First-principles data

According to DFT-r2SCAN, tetragonal Sn5Mn9Nb4TaZr (I-4) has a calculated density of 8.44 g cm⁻³, an energy relative to the most stable decomposition products of 97 meV/atom, a cohesive energy E_c of 4.32 eV per atom and a Fermi-level density of states of 0.53 per eV per atom.

According to r²SCAN+U, Sr2CrTiO6 (Cmmm) has a calculated density of 5.33 g cm⁻³ and an energy relative to the most stable decomposition products of 18 meV/atom.

At the r²SCAN+rVV10 level, monoclinic Zr2ThSe3S3 (C2/m) shows a calculated density of 5.44 g cm⁻³ and a cohesive energy E_c of 5.72 eV per atom.

According to r²SCAN+rVV10, orthorhombic C3Sb5As (Cmm2) has a calculated density of 6.10 g cm⁻³, an energy relative to the most stable decomposition products of 651 meV/atom and a cohesive energy E_c of 3.81 eV per atom.